Simulation summary

Within harmonic transition-state theory on rev-vdW-DF2, the surface reaction CH3CH2OH_ads → CH3CH2O_ads + H_ads on Ru(0001) with 5.9 × 10¹⁴ cm⁻² of preadsorbed Cl (periodic surface cell of 1.02 square nanometres) (remark: this method missed its lab check on clean surfaces' barriers; any barrier to entering the layer is left out) is found to have a base-10 logarithm of the reaction probability per incident gas molecule at 300 °C, if not blocked by the layer of -2.2.

A free-standing (100) slab, 1.75 nm thick, of CoSi (#198) (32 atomic planes, top and bottom Co/Si-terminated and truncated 0.87 Å above the next Co/Si plane, ordered H adatoms on the top face at a coverage of 5.2 nm⁻², 300 K, in-plane transport along the better-conducting <100> axis, site-projected within atomic spheres) was studied in r²SCAN (remark: magnetic here, unlike the bulk, perhaps spuriously; functionals differ widely on its moments), where its G_layer/G_total (ballistic, layer 6 from the top, Si) equals 0.3 %, its G_layer/G_total (ballistic, layer 7 from the top, Si) equals 0.4 %, its G_layer/G_total (ballistic, layer 8 from the top, Co) equals 8.0 %, its G_layer/G_total (ballistic, layer 9 from the top, Co) equals 6.3 %, its G_layer/G_total (ballistic, layer 10 from the top, Si) equals 0.4 % and its G_layer/G_total (ballistic, layer 11 from the top, Si) equals 0.3 %.

Within transition-state theory with Eckart tunneling on ωB97M-V//ωB97X-D3(BJ), Al(CH3CH(CH3)O)(CH3)(OH) + H2O → Al(CH3CH(CH3)O)(OH)2 + CH4 (gas phase) (remark: this method missed its lab check on rates) is found to have a base-10 logarithm of the high-pressure-limit probability of reaction per collision at 100 °C of -4.8, a base-10 logarithm of the high-pressure-limit probability of reaction per collision at 200 °C of -4.8, a base-10 logarithm of the high-pressure-limit probability of reaction per collision at 300 °C of -4.8 and a base-10 logarithm of the high-pressure-limit probability of reaction per collision at 400 °C of -4.7.

Within r²SCAN, a Ti vacancy defect (Vac_Ti) in anatase O2Ti (#141) (spin magnetic moments of 1 and 0 μB in charge states -1 and -2, respectively, metastable in charge state -2) (remark: one charge is never the lowest (negative U); the host also self-traps holes; from an extrapolated curve; such barriers missed their lab check, and real ones can be far lower) is found to have a classical hole trapping barrier from configuration-coordinate potential energy curves, defect charge -2 before capture of 0.02 eV.

Within LDA + Kubo-Greenwood on PBEsol geometries, randomly distributed substitutional S on W sites in W (#229) (defect-to-lattice-site ratio 12.0:100, frozen ions, orientationally averaged) (remark: spin-orbit coupling, which is left out, would probably raise it; not fully relaxed) is found to have a residual (zero-temperature) resistivity of 101 uOhm cm and a residual resistivity per unit defect concentration of 8.4 μΩ cm per % of sites.

A Ga atom (with a share of the trapped electrons; neighbours O at 1.95, 1.95 and 1.98 Å; nearest metal Zn at 2.56 Å; 1.46 Å from the defect) at an O vacancy with one H 2.6 Å away (charge -1; as H on metal; the missing O was bonded to 1 Ga and 3 Zn; the metals nearest to the vacant site are Ga at 1.5 Å, Zn at 1.7 Å, Zn at 1.8 Å, Zn at 3.0 Å and Ga at 3.3 Å) in amorphous In-Ga-Zn oxide (In:Ga:Zn = 1:3:2) was studied in HSE06 on r2SCAN geometries (remark: such values missed their lab check; a learned potential made the glass; metals trap two of the electrons, and in HSE06 such forms are almost never as stable as charge +1), where its ⁷¹Ga NMR quadrupolar coupling parameter C_Q equals 18.1 MHz and its asymmetry parameter of the nuclear quadrupole interaction equals 0.73.

Within RPBE//rev-vdW-DF2, the reaction Ta(NH3)(Cp)* → Ta(NH3)* + (Cp)* on N-terminated ε-TaN(10-11) (remark: this method puts whole depositions too far uphill) is found to have a ΔEr (each adsorbed species calculated separately) of 0.63 eV.

TS1 for OH⁻-induced cleavage of the Si-Si bond of the Si cluster model Si(SiH3)2(OH)-SiH3 in water (4 further explicit waters, etchant at 1 mol/L, associative path; at this point: Si-O forms and H transfer) was studied in B3LYP-D4/C-PCM, where its Si-Si bond distance (bond to the leaving group) equals 2.349 angstrom, its imaginary frequency magnitude equals 783 cm⁻¹, its incipient Si–O bond length equals 2.718 angstrom and its attack angle relative to the bond to the leaving group equals 75 degrees.

Within HSE06-D3(BJ)//r2SCAN+rVV10, the etch step *InF4 + HCl(g) → *InF4-Cl + H (on 1 F) (HCl splitting its H-Cl bond) on fluorinated bixbyite In2O3(111) at 10.1 F/nm² (lateral cell size: 1.78 nm²) (remark: one edge is a state of the slab's back; the surface has many forms, and lower ones may exist) is found to have a calculated initial thin-slab band gap including surface states of 2.50 eV, an E_HOMO (slab, before reaction, vs. vacuum) of -8.45 eV, a slab LUMO energy vs. vacuum before the reaction step of -5.96 eV and a calculated band gap of the thin slab at the transition state, including surface states of 2.50 eV.

Within r2SCAN molecular dynamics, the recoil ejection of O from the surface of O/Al(111) at a coverage of 4.8 atoms/nm² (momentum imparted along the outward normal to O lying 0.01 Å below the uppermost atom and held to the surface by 3 O-Al bonds, 0.83 nm² surface cell at 0 K) (remark: not checked against measurements) is found to have an estimated asymptotic outward kinetic energy of O for an initial recoil energy of 9.763 eV of 0.04 eV, an estimated asymptotic outward kinetic energy of O for an initial recoil energy of 10.3 eV of 1.16 eV and an estimated asymptotic outward kinetic energy of O for an initial recoil energy of 11.27 eV of 2.49 eV.

Within transition-state theory on rev-vdW-DF2//r2SCAN+rVV10, the reaction SiH2Cl* → SiH2* + Cl* (further dissociation; following SiH2Cl2 → SiH2Cl* + Cl*; the grafted Si is bonded to one Pt of the surface) on bare Pt(111) surface (1.07 nm² simulation cell) (remark: not checked against measurements; its electronic state is in doubt) is found to have a log10 of the rate coefficient for crossing the barrier, in s⁻¹, at 100 °C of 7.0, a log10 of the rate coefficient for crossing the barrier, in s⁻¹, at 200 °C of 8.1, a log10 of the rate coefficient for crossing the barrier, in s⁻¹, at 300 °C of 8.9 and a log10 of the rate coefficient for crossing the barrier, in s⁻¹, at 400 °C of 9.4.

A Li–vacancy defect pair (Li_Zn–Vac_Zn) in zinc-blende SeZn (#216) (charge -1, atom: Zn with 3 Se at 2.37 to 2.40 Å, 4.4 Å from the defect) was studied in PBEsol ΔSCF on r2SCAN geometries (remark: such values missed their lab check, which had only other elements), where its Zn 2p core-level shift relative to the perfect crystal equals 0.32 eV.

Within r2SCAN+rVV10, tetragonal (P42/nmc) Hf0.5Zr0.5O2 with Ag on 6.25% of the cation sites and compensating vacancies on 4.69% of the O sites (stress-free, one quasi-random Hf15Zr15Ag2O61 cell) (remark: the tetragonal cell is distorted, and is tetragonal only on average) is found to have an effective coordination number of O of 3.4 and a mean bond distance of O to its bonded neighbours of 2.143 angstrom.

A surface Hf atom (bonded to 6 O, and to Cl of the adsorbate; 3.1 Å below the adsorbate-free surface's top heavy atom) beside intact adsorbed InCl3 on am-HfO2 with a surface OH concentration of 6.7 per nm² (0.84 nm⁻² coverage) was studied in HSE06 ΔSCF on r2SCAN+rVV10 geometries (remark: its lab check passed, but had no case like this; one small patch, and a learned potential made the glass; less sure for a transition metal in a compound), where its Hf 4f7/2 CLS relative to the substrate component equals 0.68 eV.

Within ωB97M-V/SMD//B3LYP-D4 with no outer waters, [TeO(C2H5NO2)(OH)2] in water (seesaw, singlet, ligand bound by 1 carboxyl O, protonated at amine N; ligand, in any protonation state: glycinate) is found to have a Te–ligand Wiberg bond order (carboxyl O donor) of 0.17, a Te–oxo Wiberg bond index of 1.06, a lowest Te–OH Wiberg bond index of 0.68 and a greatest Wiberg bond index from Te to a hydroxido ligand of 0.70.

Within HSE06 on r2SCAN geometries, a Ga atom (bonded to 4 O; 2.84 Å from the defect) at interstitial H (charge -1; as H on metal; nearest metals Ga at 1.5 Å, In at 2.5 Å, Ga at 2.8 Å, Ga at 2.9 Å and Ga at 3.2 Å) in amorphous In-Ga oxide (In:Ga = 1:5) (remark: such values missed their lab check; a learned potential made the glass; usually not the lowest form at this charge) is found to have a ⁷¹Ga NMR quadrupolar coupling parameter C_Q of 17.6 MHz.

interstitial C near the interface of Al2O3 on 4H-SiC(0001) (3.1 Å into the amorphous Al2O3 from interface 1, the Si face, (0001), of 4H-SiC against Al2O3, bonded to 1 Al + 2 O at charge +2, bonded to 4 Al at charge -4) was studied in HSE06 (remark: one site in one model; a metastable level; includes a wider rearrangement of the stack; its depth differs with its charge; this method missed its lab check; includes rebonding), where its ΔQ (-1/-2) equals 23.5 amu^½ Å.

The reaction O-H* + MoO2Cl2 → O-MoO2Cl* + HCl (first ligand exchange) on hydroxylated monoclinic ZrO2(-111), with 2.3 terminal OH, 2.3 bridging OH and 2.3 H2O per nm² (computational cell spanning 1.33 nm^2) was studied in r2SCAN+rVV10, where its calculated band gap of the thin slab before the reaction step (surface states included) equals 4.48 eV.

rhombohedrally stacked bilayer MoSi2N4 (AbBcBbA–BcCaCcB) (εxx = εyy = +4%, atomic planes listed from the bottom, A/B/C for anions and a/b/c for cations) was studied in r2SCAN+rVV10 (remark: not checked against measurements), where its vdW gap d_vdW (atomic plane to atomic plane) equals 2.973 angstrom, its potential step ΔV (upper minus lower vacuum) equals 200.0 mV, its interlayer shear phonon frequency with the layers treated as rigid equals 20.9 cm⁻¹, its rigid-layer breathing mode frequency equals 34.4 cm⁻¹, its ΔV (electrostatic potential averaged over atomic sites, top layer − bottom layer) equals 195.4 mV and its electron transfer from the bottom layer to the top layer equals -4.17 ×10¹² cm⁻².

Within HSE06 on r2SCAN geometries, an O atom (bonded to 3 In and 1 Zn; 2.65 Å from the defect) at an O vacancy holding one H (charge -1; as H on metal; the missing O was bonded to 3 In and 1 Ga; nearest metals In at 2.2 Å, In at 2.6 Å, Ga at 2.7 Å, In at 2.8 Å and In at 3.3 Å) in amorphous In-Ga-Zn oxide (In:Ga:Zn = 5:1:6) (remark: such values missed their lab check; a learned potential made the glass; it may ionize in a larger cell; metals trap two of the electrons, and in HSE06 such forms are almost never as stable as charge +1) is found to have a ¹⁷O quadrupolar coupling constant C_Q of 1.20 MHz.

a free-standing (10-11) La2O3 slab (hexagonal, P-3m1) comprising 6 cation layers (indices based on a 3.9 × 3.9 × 6.1 Å unit cell, 2×1 supercell, coverage of 3 H2O per 55 Å² on each side) was studied in r2SCAN+rVV10 (remark: not checked against measurements; sensitive to the arrangement of H), where its absolute vacuum-level difference between the two surfaces equals 0.00 eV and its change in ionization potential relative to the bare film (from the bulk VBM, averaged over both surfaces) equals 3.01 eV.

Within HSE06 on r2SCAN+rVV10 geometries, zb-AlN:Sr,Sn with Sr on 12.5% and Sn on 12.5% of cation sites (fully relaxed, single Al36Sr6Sn6N48 SQS) (remark: not checked against measurements) is found to have an energy referenced to the wurtzite polymorph of 44.3 meV per formula unit.

PH3/Au(111), clean surface (molecularly adsorbed at 0.86 per nm²) was studied in RPBE (remark: the same calculation in r2SCAN+rVV10 missed its lab check; the real surface's reconstruction is left out), where its adsorption energy (negative if bound) equals -0.29 eV.

Within harmonic transition-state theory on r2SCAN+rVV10//rev-vdW-DF2, the reaction RuCl2(CO)3* + H* → RuCl(CO)3* + HCl* on Ru/Si-terminated CsCl-type RuSi(110) precovered with 10.3 H per nm² (0.97 nm² cell) (remark: the same calculation in rev-vdW-DF2 missed its lab check on clean surfaces' barriers; an adsorbed state may be short-lived; may be too fast, as any rise to the separated fragments isn't counted) is found to have a log10 k_fwd (s⁻¹ per site, unit coverages) at 200 °C of -3.6, a log10 k_fwd (s⁻¹ per site, unit coverages) at 300 °C of -0.6 and a log10 k_fwd (s⁻¹ per site, unit coverages) at 400 °C of 1.5.

the gas-phase oxidative addition Pt(CH3)2(cod) + GeH4 → PtH(GeH3)(CH3)2(cod) (cod: 1,5-cyclooctadiene) was studied in r2SCAN-D4//ωB97X-D3(BJ) (remark: the same calculation in ωB97M-V missed its lab check on transition metals' reaction enthalpies; the path may end in a higher isomer of the product), where its ΔH of reaction at 298 K equals 15.3 kJ/mol.

The reaction TiCl4 → TiCl3* + Cl* (dissociative adsorption) on bare AlN(10-10) (0.93 nm² cell) was studied in r2SCAN+rVV10 (remark: other bonds change too; the saddle covers only part of the step), where its zero-point vibrational correction to Ea, from the start of the path equals -0.01 eV and its ZPE correction to the transition state energy, referenced to the separated reactants equals 0.01 eV.

Within HSE06, a Si dangling bond (backed by three Si, a model of the Pb1 centre) with added S near the interface of Si4O5N2 on Si(001) (1.1 Å into the Si from interface 2) (remark: one site in one model; the passivant also bonds to other atoms) is found to have a total spin magnetisation in charge state 0 of 1 μB, a nearest-neighbor distance of the S atom, to Si, charge state 0 of 2.088 angstrom, a net atomic charge on the S atom from IAO population analysis, charge state 0 of -0.31 e and a Hirshfeld spin population of the most spin-polarized atom, S, charge state 0 of 0.20 μB.

GeTe (#160) (polar rhombohedral structure, in biaxial tension in (0001), equal strains in the plane, free along its normal) was studied in r²SCAN, where its volumetric strain under a biaxial strain of 0.8% equals 0.7 % and its volumetric strain under a biaxial strain of 2% equals 1.9 %.

Within LAK on r2SCAN geometries, an O atom (bonded to 1 In and 2 Ga; 3.86 Å from the defect) at interstitial H (charge +1; as a hydroxyl; nearest metals Ga at 2.5 Å, In at 2.9 Å, In at 2.9 Å, Ga at 3.0 Å and Ga at 3.2 Å) in In-Ga-O in the amorphous phase (In:Ga at. ratio 1:2) (remark: such values missed their lab check; a learned potential made the glass; the structure isn't a minimum in HSE06) is found to have a ¹⁷O quadrupolar coupling constant C_Q of 4.00 MHz.

A S–F defect pair (S_C–F_i) in 4H-CSi (#186) (4H polytype, charge 0, spin 1/2, on the hexagonal site of C, about Cs symmetry, nucleus: Si with 4 C at 1.88 to 1.92 Å, 5.79 Å from the atom with the most spin) was studied in PBEsol on HSE06 geometries (remark: probably depends on the cell's size; a mean over unlike nuclei or directions), where its spin density integrated over the atom's Voronoi cell equals 0.012 electrons.

Within PBEsol on r2SCAN geometries, interstitial Cr in ZrSi2 (Cmcm) (remark: not checked against measurements) is found to have an E_sol(Cr) vs. bulk Cr of 0.44 eV.

An O atom (bonded to 2 Ga at 1.83 to 1.87 Å and 1 Zn at 2.04 Å; 2.1 Å from the defect's centre; 2.2 Å into the amorphous InGaZnO4 from the interface) at an O vacancy (charge +2; 3.9 Å into the amorphous InGaZnO4 from the interface) in a stack of amorphous InGaZnO4 capped with amorphous Al2O3 was studied in PBEsol ΔSCF on HSE06 geometries (remark: atoms' shifts narrowly missed their lab check; one small model of the interface; includes a wider rearrangement of the stack; an unsure alignment), where its EB − ⟨EB⟩ for O 1s (average taken inside the amorphous InGaZnO4 without the defect) equals 0.88 eV, its initial-state part of ΔEB(O 1s) w.r.t. the mean EB of interior sites in amorphous InGaZnO4 with the defect absent equals 0.62 eV and its core-hole screening part of the oxygen 1s XPS peak shift from the mean position inside the defect-free amorphous InGaZnO4 layer equals 0.26 eV.